{"formula": "Sc2MnAlBi", "sg": "#26", "xc": "r²SCAN+rVV10", "formation energy per atom [eV atom⁻¹]": -0.27}
{"formula": "La3ScO6", "sg": "#36", "case": "no spin", "xc": "r²SCAN+U", "formation energy per atom [eV atom⁻¹]": -3.78}
{"formula": "Ag2HfIrO5", "sg": "C2/m", "xc": "r²SCAN", "formation energy per atom [eV atom⁻¹]": -1.57}
{"formula": "Ba2LuO3(O2)", "sg": "P21/c", "xc": "r²SCAN", "formation energy per atom [eV atom⁻¹]": -2.68}
{"formula": "Cu5InO4", "sg": "#164", "xc": "r²SCAN", "formation energy per atom [eV atom⁻¹]": -0.60}
{"formula": "FeMo3O6", "sg": "#45", "xc": "r²SCAN+U", "formation energy per atom [eV atom⁻¹]": -1.78}
{"formula": "ScHfNSe2", "sg": "#166", "case": "no spin", "xc": "r²SCAN+rVV10", "formation energy per atom [eV atom⁻¹]": -1.89}
{"formula": "VCo2Pt", "sg": "#59", "xc": "r²SCAN", "formation energy per atom [eV atom⁻¹]": -0.20}
{"formula": "Mn2WO5", "sg": "#14", "xc": "r²SCAN+U", "formation energy per atom [eV atom⁻¹]": -2.16}
{"formula": "K2TiTaS4", "sg": "#194", "xc": "r²SCAN", "formation energy per atom [eV atom⁻¹]": -1.44}
{"formula": "LiBiO2", "sg": "#129", "xc": "r²SCAN", "formation energy per atom [eV atom⁻¹]": -1.33}
{"formula": "BiScIrO6", "sg": "#146", "xc": "HSE06", "formation energy per atom [eV atom⁻¹]": -1.45}